Computed values

## 2H-LiNbS2
r2SCAN results
wavenumber of the most intense infrared band: 337 cm^-1
IR intensity of the most intense mode: 637 km/mol
total infrared absorption intensity: 1037 km/mol
highest polar longitudinal optical phonon frequency: 458 cm^-1

## Ba3 O9 Ti1 W1 Zn1 (P6_3mc), at 600 K
r2SCAN results
cutoff frequency for 50% of the phonon heat transport: 57 cm^-1
cutoff frequency for 90% of the phonon heat transport: 262 cm^-1